Computed values

bare Ru(0001), bis(2,4-dimethylpentadienyl)ruthenium adsorbed on a full inhibitor layer of bis(dimethylamino)dimethylsilane (bound by SiMe2(NMe2)2 → SiC6H17N2* + ½ H2; 1.9 per nm²), less one molecule per cell,, 1.57 nm² cell / r2SCAN+rVV10 (remark: not checked against measurements) / molecular adsorption energy (negative if bound) -0.83 eV
isolated slab with 6 metal-atom layers built from bulk ferroelectric Pca21 HfO2 in the (100) orientation, polar axis c, 2×1 cell, bare / r2SCAN+rVV10 (remark: not checked against measurements; the k-mesh can miss a band edge) / ionisation energy (mean of both faces) 7.67 eV / electron affinity (mean of both faces) 3.37 eV / calculated band gap (counting any surface states) 4.29 eV